gas-phase dissociation SiMeI3⁺ (rearranged) → SiMeI2 + I⁺; ωB97M-V//ωB97X-D3(BJ) (remark: not checked against measurements); dissociation energy at 0 K 4.34 eV
the gas-phase dissociation GeOCl2⁻ → GeOCl + Cl⁻; ωB97M-V//ωB97X-D3(BJ) (remark: not checked against measurements); dissociation energy at 0 K 2.29 eV
dissociation of NiHBr⁻ into NiBr and H⁻ in the gas phase; ωB97M-V//ωB97X-D3(BJ) (remark: not checked against measurements); dissociation energy at 0 K 4.11 eV
gas-phase dissociation B(O)Me⁺ → BO + CH3⁺; ωB97M-V//ωB97X-D3(BJ) (remark: not checked against measurements); dissociation energy at 0 K 2.76 eV
gas-phase dissociation AlMe2(CH2SiMe3)⁻ → AlMe2 + CH2SiMe3⁻; ωB97M-V//ωB97X-D3(BJ) (remark: not checked against measurements; the ion is at best metastable); dissociation energy at 0 K 2.78 eV
gas-phase fragmentation of the MgBr(NH$_{2}$)⁻ anion to MgBr⁻ and neutral NH$_{2}$; ωB97M-V//ωB97X-D3(BJ) (remark: not checked against measurements); dissociation energy at 0 K 2.45 eV
formation of the CF$_{3}$⁻ fragment ion from gas-phase As(CF$_{3}$)$_{2}$⁻ by neutral loss of As(CF$_{3}$); ωB97M-V//ωB97X-D3(BJ) (remark: not checked against measurements); dissociation energy at 0 K 3.29 eV
gas-phase dissociation SnMe3Et⁺ → SnMe3 + C2H5⁺; ωB97M-V//ωB97X-D3(BJ) (remark: not checked against measurements); dissociation energy at 0 K 2.66 eV
the gas-phase dissociation GaFCl2⁺ → GaCl2 + F⁺; ωB97M-V//ωB97X-D3(BJ) (remark: not checked against measurements); dissociation energy at 0 K 10.87 eV
gas-phase dissociation SnMe3(OPh)⁺ → SnMe3⁺ + OPh; ωB97M-V//ωB97X-D3(BJ) (remark: not checked against measurements); dissociation energy at 0 K 1.96 eV
gas-phase dissociation NOI⁻ (in loosely held pieces) → NI⁻ (as loosely held pieces) + O; ωB97M-V//ωB97X-D3(BJ) (remark: not checked against measurements); dissociation energy at 0 K 6.57 eV
the gas-phase dissociation MoFCl3⁺ → MoCl3 + F⁺; ωB97M-V//ωB97X-D3(BJ) (remark: not checked against measurements); dissociation energy at 0 K 12.89 eV
dissociation of MoBr$_{4}$⁻ into MoBr$_{3}$ and Br⁻ in the gas phase; ωB97M-V//ωB97X-D3(BJ) (remark: not checked against measurements); dissociation energy at 0 K 2.47 eV
unimolecular decomposition SeO$_{2}$F⁻ → F + SeO$_{2}$⁻ in vacuum; ωB97M-V//ωB97X-D3(BJ) (remark: not checked against measurements); dissociation energy at 0 K 4.27 eV
gas-phase dissociation CuH(vtms)⁺ (rearranged) → Cu(vtms)⁺ (rearranged) + H, vtms: vinyltrimethylsilane; ωB97M-V//ωB97X-D3(BJ) (remark: not checked against measurements); dissociation energy at 0 K 1.40 eV
gas-phase dissociation AsMe2(NCO)⁻ (in loosely held pieces) → AsMe(NCO)⁻ + CH3; ωB97M-V//ωB97X-D3(BJ) (remark: not checked against measurements); dissociation energy at 0 K 1.76 eV